V2W7 [P-3m1, trigonal], (10-10) face, 15.2 Å film; optB88-vdW (remark: doubtful: it includes the strain energy of another functional's geometry); specific surface energy 3.63 J m⁻²
NbSi [P213, cubic], (001) face, 5.0 Å film; HSE06 (remark: doubtful: it includes the strain energy of another functional's geometry); specific surface energy 2.05 J m⁻²
CuHfInPd [F-43m, cubic], (110) face, 11.3 Å film; HSE06 (remark: doubtful: it includes the strain energy of another functional's geometry); specific surface energy 1.64 J m⁻²
Co2Ga5La [Immm, orthorhombic], (100) face, 7.9 Å film; r2SCAN; specific surface energy 1.38 J m⁻²
Mo3Nb2Ta [Cmmm, orthorhombic], (010) face, 6.9 Å film; HISS+SOC (remark: doubtful: it includes the strain energy of another functional's geometry); specific surface energy 3.01 J m⁻²
AsIn3P2 [C2, monoclinic], (100) face, 12.6 Å film; HSE06; specific surface energy 0.63 J m⁻²
In4Ni3 [C2/m, monoclinic], (110) face, 11.6 Å film; HSE06 (remark: doubtful: it includes the strain energy of another functional's geometry); specific surface energy 1.12 J m⁻²
AlCoNb [Pnma, orthorhombic], (010) face, 3.9 Å film; HSEsol (remark: doubtful: it includes the strain energy of another functional's geometry); specific surface energy 2.38 J m⁻²